First-principles data

Calculations on a parallel bilayer of MgBr2 on SnSe2 sliding from AbC AbC to AbC BcA stacking (sites lettered from the bottom, anions in capitals, strained to a common lattice) with optB86b-vdW (remark: not checked against measurements) yield a lattice constant of 3.829 Å, a change in the electrostatic potential step (vacuum above minus below) of -29.6 mV and a switchable 2D polarization (half the magnitude of the change in the vertical dipole per area) of 0.131 pC/m.

With optB86b-vdW, we obtain for a bilayer of boron phosphide on MoSSe (Se-Mo-S from the bottom) sliding from AbA Bc to AbA Ca stacking (stacking sequence read from the bottom up, capital letters denote anions, lattice-matched by strain) (remark: not checked against measurements) a lattice constant of 3.218 Å.

Calculations on a 6-layer stack of BN in Ab Ca Ab Bc Ab Bc stacking (stacking sequence read from the bottom up, capital letters denote anions) with optB86b-vdW (remark: not checked against measurements) yield a lattice constant (fixed at the lone layer's) of 2.510 Å, an electrostatic potential step (vacuum above minus below) of 146.2 mV and an out-of-plane 2D polarization (positive upward) of 1.294 pC/m.

Calculations on single-layer Al2Se3 with an α-In2Se3-type structure (relaxed from a polar start, tetrahedral metal below and octahedral metal above) with r2SCAN (remark: not checked against measurements) yield a lattice constant of 3.762 Å, a thickness between its outer atomic planes of 6.20 Å, a height of the middle anion above the metals' mean of 0.356 Å, an out-of-plane 2D polarization (positive upward) of -17.14 pC/m and an electrostatic potential step (vacuum above minus below) of -1.936 V.